HfSeI (space group P42/mmc) / r²SCAN+rVV10 / magnetic moment per atom: 0.00 μ_B/atom
BiI3 (space group Cmcm) / r²SCAN+D4 / electron effective mass for density of states calculations: 2.55 m_e / closest approach in energy of the next band to the lowest conduction band in the vicinity of the CBM: 0.00 eV / effective electron mass m_n* in the direction of lowest mass: 0.61 m_e / largest principal value of the conduction-band effective mass tensor: 2.75 m_e / vertical energy gap from the conduction band edge to the next band up: 0.05 eV / hole density-of-states effective mass: 2.76 m_e
NH4InBr2 (space group F-43m) / r²SCAN+rVV10 / atomic volume: 15.6 Å³/atom
NbKS2 (space group P63/mmc) / r²SCAN, Reuss's bound at 300 K / Reuss bulk modulus K_R at room temperature (r2SCAN): 74 GPa
InCsF4 (space group Amm2) / PBEsol / theoretical direct band gap: 4.76 eV
BeLi2H4 (space group I-4) / r²SCAN (remark: without LO-TO splitting) / highest Γ-point phonon frequency: 1666 1/cm
Pd3Li2H3 (space group I4/mmm) / isotropic Eliashberg theory in r²SCAN / r2SCAN superconducting transition temperature from isotropic Eliashberg theory: 2.9 K
PbGeBr2Cl2 (space group Pm) / r²SCAN+rVV10 / lowest optical phonon frequency at Γ: 33 1/cm / highest Γ-point phonon frequency including LO–TO splitting: 271 1/cm / summed width of the hyperbolic frequency windows: 165 1/cm / wavenumber of the lowest infrared-active vibration: 43 1/cm
BaAsS3 (space group P21/c) / r²SCAN / magnetic moment per atom: 0.00 μ_B/atom
NaSb3O4I2 (space group P1) / HSE06 / theoretical direct band gap: 3.39 eV
InBF4 (space group F-43m) / r²SCAN+rVV10 / density: 3.51 g/cm³ / E_compound − E_competing phases: 35 meV/atom / energy of cohesion: 4.79 eV/atom
LuTlF6 (space group R-3) / r²SCAN / density: 6.03 g/cm³ / E_compound − E_competing phases: 67 meV/atom / energy of cohesion: 4.59 eV/atom
3R-TiLiS2 (space group R-3m) / r²SCAN / E_form: -1.63 eV/atom
CaGeTe2 (space group Pm) / r²SCAN's bands fitted to HSE06's (with spin-orbit coupling) / HSE06+SOC band gap of the bands used (negative for band overlap): 1.12 eV
NaCl-type PaAs / PBEsol / twice the first moment of the Eliashberg function α²F(ω): 15 meV² / electron-phonon-coupling-weighted log-average phonon energy: 11.3 meV
Cu3Zr3Sb4 (space group I-43d) / r²SCAN (remark: the magnetic order is undecided) / magnetic moment per atom: 0.03 μ_B/atom